DFT results

PBEsol gives the (1 0 1) surface of CoW$_{2}$ in I4/mcm, #140 (film thickness 11.1 Å) a workfunction of 4.80 eV.
TASK predicts that the (1 0 0) surface of Sn$_{2}$AuPtSr in P4/nmm, #129 (film thickness 9.4 Å) has a workfunction of 3.62 eV.
r2SCAN gives a (110) film of Al$_{5}$Cu (~9 Å thick ({111} of the parent cubic lattice)) a workfunction of 3.91 eV.
LDA predicts that the (1 1 0) surface of PtCa$_{2}$As$_{2}$ in C2/m, #12 (film thickness 7.9 Å) has a workfunction of 4.30 eV.
PBEsol gives the (11$\bar{2}$0) surface of CuNi$_{2}$Ru in R3m, #160 (film thickness 7.7 Å) a workfunction of 4.59 eV.
optPBE-vdW gives the (0 0 1) surface of Zn$_{3}$CuPt in C2/c, #15 (film thickness 8.7 Å) a workfunction of 4.84 eV.
BEEF-vdW gives the (0 0 1) surface of Ru$_{6}$NbHf$_{5}$ in Immm, #71 (film thickness 6.8 Å) a workfunction of 4.51 eV.
r²SCAN+rVV10 gives the (10$\bar{1}$1) surface of SnNi in P6/mmm, #191 (film thickness 11.4 Å) a workfunction of 4.72 eV.